compound  symmetry  case  theory  remark  result
tetragonal SnTaSr₂O₆  P4/mmm, #123  -  MACE-MPA-0 (machine-learned potential)  -  V/N 13.9 Å³ per atom
trigonal PdCo₂Si₆  P-3m1, #164  -  PET-OMat-S (machine-learned potential)  -  E_form -0.38 eV/atom
trigonal BiSbTe  P3m1, #156  -  vdW-DF-cx  -  E_form -0.10 eV/atom
ScGaAlInO6  R3  -0.75% uniaxial strain along [0001]  LDA  -  mean lateral strain ε_lat 0.195 %
CaCl2  -  sheet, +3% uniaxial strain in its plane, at right angles to a shortest lattice vector, other dimensions held  GGA-PBEsol  doubtful  electron effective mass m* 0.99 m0
cubic Ca₃NP  Pm-3m, #221  -  HSE06@PBE  -  theoretical VBM–CBM gap 1.93 eV
cubic Pb  Im-3m, #229  -  GGA-PBEsol  -  mean density of states in a window of roughly ±0.2 eV centred on E_F 0.574 states/eV per atom; mean magnitude of the group velocity on the Fermi surface 13.42 10⁵ m/s
In4GaAl2P7  R3m  at 2 GPa  GGA-PBEsol  -  relative change in volume ΔV/V_0 -2.535 %